Calculated properties

α-gallium mononitride, defect pair of Li on the Ga site and a N vacancy, charge 0, spin 1/2, about Cs symmetry, nucleus: Ga with 4 N at 1.93 to 1.99 Å, 5.27 Å from the atom with the most spin, mean of 2 alike / PBEsol on HSE06 geometries (remark: this charge is never the stable one; rough, as it's sensitive to the k-mesh; the isotropic part lacks core polarization) / ⁶⁹Ga isotropic hyperfine coupling 34.5 MHz / anisotropic part (A∥ − a_iso)/2 of the ⁶⁹Ga hyperfine interaction 1.91 MHz
zinc blende gallium monoarsenide (space group F-43m, No. 216), defect pair of N on the As site and Si on the Ga site, charge 0, spin 1/2, about Cs symmetry, nucleus: Ga with 4 As at 2.45 to 2.48 Å, 7.59 Å from the atom with the most spin, mean of 2 alike / HSE06 (remark: this charge is never the stable one; probably depends on the cell's size; rough, as it's sensitive to the k-mesh; the isotropic part lacks core polarization) / ⁶⁹Ga isotropic hyperfine coupling 147 MHz / anisotropic part (A∥ − a_iso)/2 of the ⁶⁹Ga hyperfine interaction 2.74 MHz
monoclinic gallia, Fe on the Ga site, charge -1, spin 2, on the Ga site with 6 O at a mean 2.00 Å, about Cs symmetry, nucleus: Ga with 4 O at 1.81 to 1.87 Å, 3.34 Å from the atom with the most spin, mean of 2 alike / DD-PBE0 on HSE06 geometries (remark: the isotropic part lacks core polarization) / ⁶⁹Ga isotropic hyperfine coupling 8.74 MHz / anisotropic part (A∥ − a_iso)/2 of the ⁶⁹Ga hyperfine interaction 0.60 MHz
zinc blende gallium monophosphide, Pd on the Ga site, charge 0, spin 3/2, about Td symmetry, nucleus: Ga with 4 P at 2.36 Å, 5.45 Å from the atom with the most spin, mean of 6 alike / HSE06 (remark: the ground state is unsure; the isotropic part lacks core polarization) / ⁶⁹Ga isotropic hyperfine coupling 0.40 MHz / anisotropic part (A∥ − a_iso)/2 of the ⁶⁹Ga hyperfine interaction 0.10 MHz